Computed values

Compound; Symmetry; System; Functional; Remark; Result
amorphous Al2O3 with 7.2 OH per nm²; -; reaction SiH4 → SiH3* + H*, 1.11 nm² cell; optB88-vdW//r2SCAN+rVV10; "not checked against measurements; one patch of a glass that a learned potential made; the slab has a lower form"; reaction energy with the products still adsorbed and the surface annealed, referenced to the separated reactants 0.21 eV
the gas-phase dissociative ionization e⁻ + WHF4 → WF4⁺ + H + 2 e⁻; -; -; r2SCAN-D4//ωB97X-D3(BJ); not checked against measurements; reaction threshold energy from thermochemistry at 0 K 11.12 eV
C; Fd-3m; interstitial Cr atom (Cr_i), uncharged; PBEsol; "its small supercell probably lowers the symmetry; from a small supercell, whose images affect the defect strongly; rough, as a distortion around the defect is nearly unstable"; "Cr self-force constant along the softest principal axis 63.1 eV/Å²; intermediate principal value of the onsite force-constant tensor Φii of the chromium atom 65.0 eV/Å²; maximum principal value of the onsite force-constant tensor Φii of the chromium atom 71.4 eV/Å²"
(benzene)(1,3-cyclohexadiene)ruthenium adsorbed on W(110), with half a layer of O in threefold hollows (2×1); -; adsorbed without dissociation, 0.88/nm²; rev-vdW-DF2; "not checked against measurements; at best metastable, as a reacted form is lower in r2SCAN+rVV10"; electronic adsorption energy ΔE_ads, exothermic negative -0.74 eV
gaseous GaH3(NMe3); -; name: trihydrido(trimethylamine)gallium; B2GP-PLYP-D3(BJ)//ωB97X-D3(BJ); "not checked against measurements; the ion is at best metastable; a dipole-bound anion wouldn't show in this basis"; AEA to a weakly bound anionic complex of fragments -0.75 eV
a-GaZnO (Ga:Zn = 1:2); -; "Zn atom (neighbours O at 1.84, 1.85 and 1.94 Å; nearest metal Zn at 2.74 Å; 2.49 Å from the defect) at an O vacancy (charge +1; the missing O was bonded to 1 Ga and 2 Zn; nearest metals Zn at 1.7 Å, Ga at 1.9 Å, Zn at 2.5 Å, Zn at 3.4 Å and Zn at 3.4 Å)"; LAK on r2SCAN geometries; "not checked against measurements; a learned potential made the glass; the isotropic part lacks core polarization; this form is never the stable one in HSE06"; "a_iso(⁶⁷Zn) -6.7 MHz; principal ⁶⁷Zn hyperfine coupling constant of smallest magnitude -5.2 MHz; intermediate-magnitude ⁶⁷Zn A-tensor principal component -7.1 MHz; principal ⁶⁷Zn HFCC (largest in magnitude) -7.8 MHz"
perovskite KTaO3; -; (001) film at 0% biaxial strain, space group Pm-3m, pseudocubic axes a ≤ b, single domain at 0 K and fixed strain; PBEsol; "the same calculation in r2SCAN+rVV10 missed its lab check; the soft mode is very sensitive to the pseudopotentials"; "mean zero-frequency dielectric permittivity ε(0) 330; out-of-plane ε(0) 318; static εr (E ∥ a) 336; εb(0) 336; c-axis static dielectric constant 318"
antiparallel bilayer of GaS on H-MoTe2 in AbA BaaB stacking; -; stacking sequence read from the bottom up, capital letters denote anions, lattice-matched by strain; HSE06 on r2SCAN+rVV10 geometries; not checked against measurements; calculated band gap 1.47 eV
gas-phase reaction GaHI2 → GaI2 + H; -; -; a collision-limit estimate on PBE0-D3(BJ); not checked against measurements; "upper-limit estimate of log10(k∞ / s⁻¹) at T = 200 °C -14.8; upper-limit estimate of log10(k∞ / s⁻¹) at T = 300 °C -9.3; upper-limit estimate of log10(k∞ / s⁻¹) at T = 400 °C -5.4"
interstitial O in amorphous In2O3; -; at a site where it rests at charge 0 as a peroxide ion, with O bonded to In at 2.16 Å, In at 2.22 Å, and O bonded to In at 2.11 Å, In at 2.33 Å, In at 2.53 Å, Fermi level at the conduction band minimum, against ½O2; HISS; "a learned potential made the glass; not checked against measurements, and a related check on crystals missed; one site in one model"; "defect formation energy E^f[X^q] for q = 0 0.67 eV; defect formation energy E^f[X^q] for q = -2 -0.58 eV"
a-InGaZnO4 obtained at a quenching rate of 270 K ps⁻¹; -; "O atom (bonded to 3 Ga; to 2 Ga without the defect; 3.64 Å from the defect) at interstitial H (charge -1; as a hydroxyl; nearest metals Ga at 2.5 Å, Ga at 2.6 Å, Zn at 2.6 Å, Ga at 2.8 Å and Zn at 2.9 Å)"; r2SCAN; "such values missed their lab check; a learned potential made the glass; it may ionize in a larger cell; metals trap two of the electrons, and in HSE06 such forms are almost never as stable as charge +1"; "C_Q(¹⁷O) 5.21 MHz; asymmetry parameter η of the electric field gradient tensor 0.24"
isolated neutral Cu–Cu atom pair; -; lowest state found, E(AB) − E(A) − E(B); scalar-relativistic ωB97M-V; not checked against measurements; "interaction energy at a separation of 0.25 Å 8795.6 eV; interaction energy at a separation of 0.3 Å 5707.5 eV; interaction energy at a separation of 0.35 Å 3907.7 eV; interaction energy at a separation of 0.4 Å 2627.4 eV; interaction energy at a separation of 0.45 Å 1801.5 eV; interaction energy at a separation of 0.5 Å 1270.6 eV"
an As dangling bond (backed by one Al, one Ga and one In) near the interface of Al2O3 on As-terminated In0.5Ga0.5As(001); -; 0.8 Å into the In0.5Ga0.5As from interface 2, the lower As-terminated (001) face of In0.5Ga0.5As against Al2O3; HSE06; "one site in one model; one charge is only metastable; the defect moves or rebonds away from this site; the carrier is trapped on other atoms nearby; this method failed its lab check on Si and SiC"; "+1/0 trap level above the In0.5Ga0.5As valence band edge 0.60 eV; EC − Et (+1/0, In0.5Ga0.5As) -0.08 eV; +1/0 trap level above the valence band edge of amorphous Al2O3 4.18 eV; trap level (+1/0) below EC of a-Al2O3 1.26 eV"
reaction RuCp2(g) → Ru(s) + 15/2 C(s) + 5/2 CH4(g); -; -; RPBE//rev-vdW-DF2; this method missed its lab check, putting depositions too far uphill; "electronic contribution to the reaction energy -3.39 eV; reaction free energy at 200 °C with each gas at 1 bar -4.25 eV; reaction free energy at 300 °C with each gas at 1 bar -4.41 eV; reaction free energy at 400 °C with each gas at 1 bar -4.56 eV"
3-layer stack of GaS in AbbA BaaB AbbA stacking; -; anion positions in capital letters, lowest atomic plane first; rev-vdW-DF2 with spin-orbit coupling; not checked against measurements; "average electrostatic potential at the atoms of layer 2 relative to those of layer 1 (layers numbered from the bottom) 7.6 mV; average electrostatic potential at the atoms of layer 3 relative to those of layer 2 (layers numbered from the bottom) -7.6 mV"
substitutional C on the O site in freestanding BiOCl monolayer; -; -; rev-vdW-DF2; "one charge is never the lowest in HSE06 (negative U); such values missed their lab check"; "(2+/1+) charge transition level above the VBM 2.05 eV; (2+/1+) charge transition level below the CBM 0.70 eV; position of the +2/+1 defect transition level relative to E_vac -5.61 eV; (1+/0) charge transition level above the VBM 1.63 eV; donor ionization energy (1+/0) 1.12 eV; position of the +1/0 defect transition level relative to E_vac -6.03 eV"